Calculated properties

Task: estimate the optB88-vdW result for AsPRu4Si2Sr2 (space group Amm2) (-1% uniaxial strain along [010]).
Answer: mean density of states in a window of roughly ±0.2 eV centred on E_F 0.457 states/eV per atom

Task: estimate the PBEsol result for STe2Zn3 (space group Imm2).
Answer: shear modulus (VRH average) 26.99 GPa, aggregate Young's modulus Y (VRH) 70.00 GPa, Poisson's ratio (Hill) 0.297, longitudinal sound speed in the polycrystalline material 4.154 km/s and transverse elastic wave velocity in the polycrystal 2.233 km/s

Task: estimate the PBEsol result for WSe3 (space group Im-3) (-3% biaxial strain in the (001) plane).
Answer: lowest zone-center optical phonon frequency (negative if imaginary) 89.54 1/cm

Task: estimate the r2SCAN result for Hg2MgSe2Te (space group Cm).
Answer: formation enthalpy -0.59 eV per atom